Computed values

r2SCAN+rVV10 gives the reaction Ni(CO)4 → Ni(CO)3* + CO (neutral ligand's displacement) on hydroxylated (101) surface of α-cristobalite SiO₂, 4.9 OH nm⁻², all single silanols (in-plane supercell area 1.63 nm²) a bond distance of the new Ni-O bond in the product state of 2.16 Å.